Calculated properties

With PET-OMat-S (machine-learned potential), we obtain for tetragonal Rh2Mg2Si [P4/mbm, tetragonal] a lowest optical phonon at the zone centre (negative if imaginary) of 99.65 cm⁻¹.
With DFT (PBEsol), we obtain for cubic In4Ni4Ca3 [I-43m, cubic] a lowest optical phonon at the zone centre (negative if imaginary) of 52.04 cm⁻¹.
Calculations on Ti2Au [I4/mmm] with vdW-DF-cx yield a lowest optical phonon at the zone centre (negative if imaginary) of 126.2 cm⁻¹.
Calculations on rhombohedral Cr6W7 [R-3m, rhombohedral] with MACE-MPA-0 (machine-learned potential) yield a lowest optical phonon at the zone centre (negative if imaginary) of 61.20 cm⁻¹.